With r²SCAN+rVV10, we obtain for CdGaF₅·7H₂O [P-1] a mean atoms-in-molecules (AIM) basin volume for Cd of 14.6 Å3, a mean atoms-in-molecules (AIM) basin volume for Ga of 6.5 Å3, a mean atoms-in-molecules (AIM) basin volume for O of 17.6 Å3, a mean atoms-in-molecules (AIM) basin volume for H of 1.6 Å3 and a mean atoms-in-molecules (AIM) basin volume for F of 15.2 Å3.